First-principles data

1. CrB-type vanadium monoboride, unit cell chosen so that c < a < b: RPBE + Boltzmann transport with electron-phonon scattering (remark: the same calculation in r2SCAN missed its lab check) ρph along the a axis at 295 K 13.9 μΩ·cm, phonon-limited electrical resistivity along b at 295 K 9.04 μΩ·cm, phonon-limited electrical resistivity along c at 295 K 9.21 μΩ·cm, phonon-limited resistivity 3/Tr(σ) at 295 K 10.3 μΩ·cm, carrier mean free path of the electrons at 295 K, as the ρλ product over the electron-phonon resistivity 12.9 nm
2. YCo2B2 (I4/mmm): r2SCAN + spin-orbit coupling + Boltzmann transport (remark: the same calculation in r2SCAN missed its lab check) ρph along the a axis at 295 K 14.6 μΩ·cm, phonon-limited electrical resistivity along c at 295 K 9.42 μΩ·cm, ρph,avg at 295 K (average over directions) 12.3 μΩ·cm
3. CrB-type calcium monosilicide (Cmcm), unit cell chosen so that c < a < b: PBEsol + Boltzmann transport with electron-phonon scattering (remark: the same calculation in r2SCAN missed its lab check) ρph along the a axis at 295 K 36.1 μΩ·cm, phonon-limited electrical resistivity along b at 295 K 54.1 μΩ·cm, phonon-limited electrical resistivity along c at 295 K 20.2 μΩ·cm, phonon-limited resistivity 3/Tr(σ) at 295 K 31.3 μΩ·cm, carrier mean free path of the electrons at 295 K, as the ρλ product over the electron-phonon resistivity 7.61 nm
4. AlB2-type BaGa2: r2SCAN + Boltzmann transport with electron-phonon scattering (remark: this method missed its lab check) ρph along the a axis at 295 K 64.8 μΩ·cm, phonon-limited electrical resistivity along c at 295 K 212 μΩ·cm, phonon-limited resistivity 3/Tr(σ) at 295 K 84.3 μΩ·cm, carrier mean free path of the electrons at 295 K, as the ρλ product over the electron-phonon resistivity 3.11 nm
5. 1T-palladium ditelluride: r2SCAN + Boltzmann transport with electron-phonon scattering (remark: this method missed its lab check; without dispersion, so weakly bound layers or chains may lie too far apart) ρph along the a axis at 295 K 21.8 μΩ·cm, phonon-limited electrical resistivity along c at 295 K 26.1 μΩ·cm, phonon-limited resistivity 3/Tr(σ) at 295 K 23.1 μΩ·cm, carrier mean free path of the electrons at 295 K, as the ρλ product over the electron-phonon resistivity 6.05 nm
6. CsCl-type PdCu: r2SCAN + Boltzmann transport with electron-phonon scattering (remark: this method missed its lab check) phonon-limited electrical resistivity at 295 K 3.76 μΩ·cm, carrier mean free path of the electrons at 295 K, as the ρλ product over the electron-phonon resistivity 26.1 nm
7. C11b molybdenum disilicide: RPBE + Boltzmann transport with electron-phonon scattering (remark: the same calculation in r2SCAN missed its lab check) ρph along the a axis at 295 K 20.1 μΩ·cm, phonon-limited electrical resistivity along c at 295 K 13.4 μΩ·cm, phonon-limited resistivity 3/Tr(σ) at 295 K 17.2 μΩ·cm, carrier mean free path of the electrons at 295 K, as the ρλ product over the electron-phonon resistivity 31.7 nm
8. LaPd (Cmcm), setting with a shortest and b longest: RPBE + Boltzmann transport with electron-phonon scattering (remark: the same calculation in r2SCAN missed its lab check) ρph along the a axis at 295 K 21.4 μΩ·cm, phonon-limited electrical resistivity along b at 295 K 26.6 μΩ·cm, phonon-limited electrical resistivity along c at 295 K 15.4 μΩ·cm, phonon-limited resistivity 3/Tr(σ) at 295 K 20.1 μΩ·cm, carrier mean free path of the electrons at 295 K, as the ρλ product over the electron-phonon resistivity 6.47 nm
9. lanthanum diiodide (I4/mmm): r2SCAN + Boltzmann transport with electron-phonon scattering (remark: this method missed its lab check; without dispersion, so weakly bound layers or chains may lie too far apart) ρph along the a axis at 295 K 44.9 μΩ·cm, phonon-limited electrical resistivity along c at 295 K 1070 μΩ·cm, phonon-limited resistivity 3/Tr(σ) at 295 K 65.9 μΩ·cm, carrier mean free path of the electrons at 295 K, as the ρλ product over the electron-phonon resistivity 7.27 nm
10. Hf2Cd (I4/mmm): PBEsol + Boltzmann transport with electron-phonon scattering (remark: the same calculation in r2SCAN missed its lab check) ρph along the a axis at 295 K 29.9 μΩ·cm, phonon-limited electrical resistivity along c at 295 K 39.5 μΩ·cm, phonon-limited resistivity 3/Tr(σ) at 295 K 32.5 μΩ·cm, carrier mean free path of the electrons at 295 K, as the ρλ product over the electron-phonon resistivity 4.68 nm
11. zirconium monophosphide (Fm-3m): PBEsol + Boltzmann transport (remark: the same calculation in r2SCAN missed its lab check; the mean free path is too short for Boltzmann transport to be reliable) phonon-limited electrical resistivity at 295 K 22.9 μΩ·cm, phonon-limited electrical resistivity at 373 K 29.5 μΩ·cm, phonon-limited electrical resistivity at 673 K 52.8 μΩ·cm
12. NbO (Pm-3m): r2SCAN + Boltzmann transport with electron-phonon scattering (remark: this method missed its lab check) phonon-limited electrical resistivity at 295 K 18.1 μΩ·cm, carrier mean free path of the electrons at 295 K, as the ρλ product over the electron-phonon resistivity 6.17 nm
13. CaRh2Ge2 (I4/mmm): r2SCAN + spin-orbit coupling + Boltzmann transport (remark: the same calculation in r2SCAN missed its lab check) ρph along the a axis at 295 K 16.9 μΩ·cm, phonon-limited electrical resistivity along c at 295 K 8.95 μΩ·cm, ρph,avg at 295 K (average over directions) 13.1 μΩ·cm
14. half-Heusler MgNiBi: PBEsol + Boltzmann transport with electron-phonon scattering (remark: the same calculation in r2SCAN missed its lab check) phonon-limited electrical resistivity at 295 K 9.68 μΩ·cm, carrier mean free path of the electrons at 295 K, as the ρλ product over the electron-phonon resistivity 11.6 nm
15. MgAu2Ga (P63/mmc): PBEsol + Boltzmann transport (remark: the same calculation in r2SCAN missed its lab check) ρph along the a axis at 295 K 6.39 μΩ·cm, phonon-limited electrical resistivity along c at 295 K 18.8 μΩ·cm, ρph,avg at 295 K (average over directions) 8.19 μΩ·cm
16. CaZn5 (P6/mmm): r2SCAN + Boltzmann transport (remark: this method missed its lab check) ρph along the a axis at 295 K 14.2 μΩ·cm, phonon-limited electrical resistivity along c at 295 K 9.25 μΩ·cm, ρph,avg at 295 K (average over directions) 12.0 μΩ·cm
17. Li2PtGa (F-43m): PBEsol + Boltzmann transport with electron-phonon scattering (remark: the same calculation in r2SCAN missed its lab check) phonon-limited electrical resistivity at 295 K 8.27 μΩ·cm, carrier mean free path of the electrons at 295 K, as the ρλ product over the electron-phonon resistivity 10.3 nm
18. L12 Cu3Au: PBEsol + Boltzmann transport with electron-phonon scattering (remark: the same calculation in r2SCAN missed its lab check) phonon-limited electrical resistivity at 295 K 3.13 μΩ·cm, carrier mean free path of the electrons at 295 K, as the ρλ product over the electron-phonon resistivity 30.4 nm
19. Heusler MgNi2Sn: RPBE + Boltzmann transport (remark: the same calculation in r2SCAN missed its lab check) phonon-limited electrical resistivity at 295 K 9.72 μΩ·cm, phonon-limited electrical resistivity at 373 K 12.4 μΩ·cm, phonon-limited electrical resistivity at 673 K 22.5 μΩ·cm
20. LuNi2Si2 (I4/mmm): r2SCAN + spin-orbit coupling + Boltzmann transport (remark: the same calculation in r2SCAN missed its lab check) ρph along the a axis at 295 K 21.0 μΩ·cm, phonon-limited electrical resistivity along c at 295 K 11.6 μΩ·cm, ρph,avg at 295 K (average over directions) 16.5 μΩ·cm
21. D022 Al3Hf (I4/mmm), D0₂₂ phase: PBEsol + Boltzmann transport (remark: the same calculation in r2SCAN missed its lab check) ρph along the a axis at 295 K 9.52 μΩ·cm, phonon-limited electrical resistivity along c at 295 K 10.2 μΩ·cm, ρph,avg at 295 K (average over directions) 9.73 μΩ·cm
22. Li2AgAl (F-43m): r2SCAN + Boltzmann transport (remark: this method missed its lab check) phonon-limited electrical resistivity at 295 K 6.62 μΩ·cm, phonon-limited electrical resistivity at 373 K 8.67 μΩ·cm, phonon-limited electrical resistivity at 673 K 16.3 μΩ·cm
23. PdAl2 (Fm-3m): RPBE + Boltzmann transport with electron-phonon scattering (remark: the same calculation in r2SCAN missed its lab check) phonon-limited electrical resistivity at 295 K 6.76 μΩ·cm, carrier mean free path of the electrons at 295 K, as the ρλ product over the electron-phonon resistivity 11.9 nm
24. LaSn (Cmcm), unit cell chosen so that c < a < b: PBEsol + Boltzmann transport with electron-phonon scattering (remark: the same calculation in r2SCAN missed its lab check) ρph along the a axis at 295 K 152 μΩ·cm, phonon-limited electrical resistivity along b at 295 K 59.8 μΩ·cm, phonon-limited electrical resistivity along c at 295 K 28.9 μΩ·cm, phonon-limited resistivity 3/Tr(σ) at 295 K 51.8 μΩ·cm, carrier mean free path of the electrons at 295 K, as the ρλ product over the electron-phonon resistivity 4.60 nm